Pd$_{12}$Mn$_{3}$V (P4/mmm) by PBEsol => net magnetic moment 0.82 μB/atom
PdRuHf$_{2}$P$_{2}$ (P$\bar{4}$m2) by MS1 => hole mass (harmonic mean over directions) 0.601 m_e
Ir$_{5}$Ta$_{4}$P$_{5}$ (I$\bar{4}$), at 4 GPa by HSE06 => calculated band gap 1.66 eV
Sn$_{4}$ZrS$_{4}$Se$_{6}$ (P3m1) by r2SCAN+D3(BJ) => volume 24.8 Å³/atom
Ta$_{5}$Ti$_{2}$ (I4/mmm) by PET-OMAD-S (machine-learned potential) => formation energy 0.03 eV/atom
AlPd$_{2}$La$_{2}$ (Fdd2) by PBEsol => density of states within about 0.2 eV of the Fermi level 0.833 states/eV per atom
RbSnBi (P63mc) by r²SCAN => shear modulus (Hill average) 12.44 GPa, Young's modulus (Hill average) 31.29 GPa, elastic constant C11 40.66 GPa, elastic constant C12 16.44 GPa, elastic constant C13 12.59 GPa, elastic constant C33 31.34 GPa
TiW$_{3}$S$_{8}$ (P$\bar{6}$m2) by HSE06+D3(BJ) => calculated band gap 0.00 eV